Simulation summary

When the (111) surface of L12 Pt3Ga (Pm-3m) is calculated with RPBE, the RPBE adsorption energy of H is -0.51 eV, the RPBE adsorption energy of S is -1.32 eV and the RPBE adsorption energy difference E$_{ads}$(H) − E$_{ads}$(S) is 0.81 eV.
When the (001) surface plane of orthorhombic YCdSn (Pnma) is calculated with RPBE (remark: relaxed again to a volume 9% larger than its try's), the RPBE adsorption energy of H is -0.44 eV, the DFT-RPBE CH$_3$ adsorption energy is 0.80 eV and the DFT-RPBE adsorption energy of atomic hydrogen minus that of CH$_3$ is -1.24 eV.
We ran RPBE on the (131) surface plane of orthorhombic NdNiSn$_2$ (Cmcm) and found that its RPBE adsorption energy of H is -0.04 eV, its DFT-RPBE CH$_3$ adsorption energy is 0.92 eV and its DFT-RPBE adsorption energy of atomic hydrogen minus that of CH$_3$ is -0.96 eV.
When the (001) surface of Cu2Al (Cmcm) is calculated with RPBE, the RPBE adsorption energy of H is 0.08 eV, the DFT-RPBE CH$_3$ adsorption energy is 1.12 eV and the DFT-RPBE adsorption energy of atomic hydrogen minus that of CH$_3$ is -1.04 eV.
We ran RPBE on the (111) surface plane of cubic ThUGa$_6$ (Fm$\bar{3}$m) and found that its RPBE adsorption energy of H is -0.09 eV.
When the (2 1 1) surface of Ni₄HoAs₂ (No. 136) is calculated with RPBE, the RPBE adsorption energy of H is -0.54 eV, the DFT-RPBE CH$_3$ adsorption energy is 0.64 eV and the DFT-RPBE adsorption energy of atomic hydrogen minus that of CH$_3$ is -1.18 eV.
When the (001) surface plane of tetragonal CaLa$_4$N$_4$H (I4/m) is calculated with RPBE, the RPBE adsorption energy of H is -0.38 eV.
We ran RPBE on the (105) surface plane of orthorhombic DyNiGe$_2$ (Immm) and found that its RPBE adsorption energy of H is -0.14 eV, its DFT-RPBE CH$_3$ adsorption energy is 0.72 eV and its DFT-RPBE adsorption energy of atomic hydrogen minus that of CH$_3$ is -0.86 eV.
We ran RPBE on the (211) surface plane of tetragonal ZrNi$_4$P$_2$ (P4$_2$/mnm) and found that its RPBE adsorption energy of H is -0.61 eV, its DFT-RPBE CH$_3$ adsorption energy is 0.58 eV and its DFT-RPBE adsorption energy of atomic hydrogen minus that of CH$_3$ is -1.19 eV.
When the (001) surface of V4GaGe3 (I4/mcm) is calculated with RPBE (remark: relaxed again to a volume 9% larger than its try's), the RPBE adsorption energy of H is -0.38 eV, the RPBE adsorption energy of N is -1.08 eV and the RPBE adsorption energy difference E$_{ads}$(H) − E$_{ads}$(N) is 0.71 eV.
When the (0001) surface plane of trigonal K$_3$Bi$_4$Te$_8$ (P$\bar{3}$m1) is calculated with RPBE, the RPBE adsorption energy of H is -0.04 eV.
We ran RPBE on the (100) surface plane of orthorhombic LaPtGeSi$_2$ (Imm2) and found that its RPBE adsorption energy of H is 0.02 eV, its DFT-RPBE CH$_3$ adsorption energy is 0.86 eV and its DFT-RPBE adsorption energy of atomic hydrogen minus that of CH$_3$ is -0.84 eV.
When the (001) surface of ZrSnSb (Pnma) is calculated with RPBE, the RPBE adsorption energy of H is 0.08 eV, the DFT-RPBE CH$_3$ adsorption energy is 0.87 eV and the DFT-RPBE adsorption energy of atomic hydrogen minus that of CH$_3$ is -0.79 eV.
When the (001) surface of TiNbPt8 (P-4m2) is calculated with RPBE, the RPBE adsorption energy of H is -0.25 eV, the DFT-RPBE OH adsorption energy is 0.66 eV and the DFT-RPBE adsorption energy of atomic hydrogen minus that of OH is -0.92 eV.
When the (111) surface plane of cubic PtAlSi (F$\bar{4}$3m) is calculated with RPBE, the RPBE adsorption energy of H is -0.36 eV, the DFT-RPBE CO adsorption energy is -0.63 eV and the DFT-RPBE adsorption energy of atomic hydrogen minus that of CO is 0.27 eV.
We ran RPBE on the (103) surface plane of tetragonal YNi$_2$Si$_2$ (I4/mmm) and found that its RPBE adsorption energy of H is -0.27 eV, its RPBE adsorption energy of N is -0.72 eV and its RPBE adsorption energy difference E$_{ads}$(H) − E$_{ads}$(N) is 0.45 eV.
When the (10$\bar{1}$1) surface plane of rhombohedral Pd$_2$As$_3$P (R$\bar{3}$) is calculated with RPBE, the RPBE adsorption energy of H is -0.23 eV, the RPBE adsorption energy of S is -0.11 eV and the RPBE adsorption energy difference E$_{ads}$(H) − E$_{ads}$(S) is -0.12 eV.
When the (111) surface plane of cubic PtCdSb (F$\bar{4}$3m) is calculated with RPBE, the RPBE adsorption energy of H is -0.05 eV, the DFT-RPBE CO adsorption energy is -0.61 eV and the DFT-RPBE adsorption energy of atomic hydrogen minus that of CO is 0.56 eV.
When the (001) surface plane of tetragonal ThOsSi (P4/nmm) is calculated with RPBE, the RPBE adsorption energy of H is -0.23 eV.
When the (10-14) surface of Ac2SbTe (R-3m) is calculated with RPBE, the RPBE adsorption energy of H is 0.33 eV, the DFT-RPBE CO adsorption energy is -0.43 eV and the DFT-RPBE adsorption energy of atomic hydrogen minus that of CO is 0.77 eV.
We ran RPBE on the (001) surface plane of tetragonal Ac$_2$BiTe (I4$_1$/amd) and found that its RPBE adsorption energy of H is 0.22 eV, its DFT-RPBE CO adsorption energy is -0.43 eV and its DFT-RPBE adsorption energy of atomic hydrogen minus that of CO is 0.64 eV.
When the (101) surface plane of orthorhombic BaNiSi (Pnma) is calculated with RPBE, the RPBE adsorption energy of H is -0.27 eV, the DFT-RPBE CO adsorption energy is -1.43 eV and the DFT-RPBE adsorption energy of atomic hydrogen minus that of CO is 1.16 eV.
When the (101) surface plane of tetragonal V$_5$Ge$_3$ (I4/mcm) is calculated with RPBE, the RPBE adsorption energy of H is -0.91 eV, the RPBE adsorption energy of N is -2.26 eV and the RPBE adsorption energy difference E$_{ads}$(H) − E$_{ads}$(N) is 1.35 eV.
When the (10$\bar{1}$0) surface plane of hexagonal Sc$_3$Co$_2$In$_4$ (P$\bar{6}$) is calculated with RPBE, the RPBE adsorption energy of H is -0.48 eV, the DFT-RPBE CH$_3$ adsorption energy is 0.37 eV and the DFT-RPBE adsorption energy of atomic hydrogen minus that of CH$_3$ is -0.86 eV.
When the (101) surface plane of tetra-auricupride (CuAu) is calculated with RPBE, the RPBE adsorption energy of H is 0.19 eV, the DFT-RPBE CO adsorption energy is -0.37 eV and the DFT-RPBE adsorption energy of atomic hydrogen minus that of CO is 0.56 eV.
When the (100) surface plane of monoclinic W$_3$ReSiAs$_5$ (Cm) is calculated with RPBE, the RPBE adsorption energy of H is -0.86 eV, the RPBE adsorption energy of S is -1.54 eV and the RPBE adsorption energy difference E$_{ads}$(H) − E$_{ads}$(S) is 0.68 eV.
We ran RPBE on the (001) surface of Tb2Cu7Ga3 (P2/m) and found that its RPBE adsorption energy of H is -0.23 eV, its DFT-RPBE CH$_3$ adsorption energy is 0.64 eV and its DFT-RPBE adsorption energy of atomic hydrogen minus that of CH$_3$ is -0.87 eV.
We ran RPBE on the (111) surface plane of cubic Cu$_6$GaAl (Fm$\bar{3}$m) and found that its RPBE adsorption energy of H is -0.08 eV, its DFT-RPBE CH$_3$ adsorption energy is 1.07 eV and its DFT-RPBE adsorption energy of atomic hydrogen minus that of CH$_3$ is -1.16 eV.
We ran RPBE on the (0001) surface plane of trigonal Ru$_2$IrP$_2$ (P$\bar{3}$m1) and found that its RPBE adsorption energy of H is -0.32 eV, its RPBE adsorption energy of S is -0.79 eV and its RPBE adsorption energy difference E$_{ads}$(H) − E$_{ads}$(S) is 0.46 eV.
We ran RPBE on the (100) surface plane of monoclinic Rh$_2$SnGe (P2$_1$/c) and found that its RPBE adsorption energy of H is -0.16 eV, its DFT-RPBE CH$_3$ adsorption energy is 0.61 eV and its DFT-RPBE adsorption energy of atomic hydrogen minus that of CH$_3$ is -0.78 eV.
We ran RPBE on the (0001) surface plane of hexagonal MgNb$_2$B$_6$ (P6/mmm) and found that its RPBE adsorption energy of H is -0.58 eV, its DFT-RPBE CH$_3$ adsorption energy is 0.10 eV and its DFT-RPBE adsorption energy of atomic hydrogen minus that of CH$_3$ is -0.68 eV.
When the (010) surface of beta-MoB (Cmcm) is calculated with RPBE, the RPBE adsorption energy of H is -0.11 eV.